Q: What does DFT (PBEsol) give for SnMgGe2N4 (Cm, No. 8)?
A: The calculated band-gap energy is 0.8 eV.